## Fe3OF5 (C2/m)
r2SCAN+U shifted to the HSE06 gap results
refractive index at 589 nm (along b): 1.69
refractive index at 589 nm (at 25° from a): 1.86
refractive index at 589 nm (at 44° from c): 1.87

## ZrRhPt (P63/mmc)
r2SCAN results
electrons per atom (filled shells, Zr 4d): 2.9
band centre from the Fermi level (filled shells, Zr 4d): -3.27 eV
electrons per atom (filled shells, Rh 4d): 8.4
band centre from the Fermi level (filled shells, Rh 4d): -2.71 eV
electrons per atom (filled shells, Pt 5d): 8.9
band centre from the Fermi level (filled shells, Pt 5d): -3.70 eV

## CrRuP (Pnma)
r2SCAN results
hole mass (along a): 0.50 m_e
hole mass (along b): 1.1 m_e
hole mass (along c): 2.8 m_e

## V3WMn4 (Pmmm)
r2SCAN results
elastic constant (C44): 73.9 GPa
elastic constant (C55): 82.7 GPa
elastic constant (C66): 87.9 GPa

## KSrAsO4 (P2_12_12_1)
r2SCAN results
volume: 15.3 Å³/atom

## Zr3Ni2IrZn3 (P-62m)
r2SCAN results
volume: 15.9 Å³/atom

## ScI2Br (Immm)
r2SCAN+rVV10 results
hole mass (along b): 0.66 m_e
hole mass (along c): 0.88 m_e
hole mass (along a): 1.4 m_e

## CaIrIn3Ga (Pmma)
r2SCAN results
computed band gap: 0.00 eV

## Sr2Pt4Ga3Bi (P-4m2)
r2SCAN results
states at the Fermi level per eV per atom of its element (Sr 4d): 0.29
states at the Fermi level per eV per atom of its element (Pt 5d): 0.27
states at the Fermi level per eV per atom of its element (Ga 4s): 0.076
states at the Fermi level per eV per atom of its element (Ga 4p): 0.35
states at the Fermi level per eV per atom of its element (Bi 6s): 0.038
states at the Fermi level per eV per atom of its element (Bi 6p): 0.46

## C14H13N5O5S (P-1)
HSE06 results
computed least direct gap: 3.42 eV
computed band gap with spin-orbit coupling: 3.37 eV

## Pd2AgSb2 (C2/m)
r2SCAN results
interband ε2 (0.5 eV): 72
interband ε2 (0.75 eV): 53
interband ε2 (1 eV): 44
interband ε2 (1.25 eV): 39
interband ε2 (1.5 eV): 28
interband ε2 (2 eV): 15

## Nb5Mo4Ir (P4/mmm)
r2SCAN results
states at the Fermi level per eV per atom of its element (Nb 4d): 0.36
states at the Fermi level per eV per atom of its element (Mo 4d): 0.52
states at the Fermi level per eV per atom of its element (Ir 5d): 0.67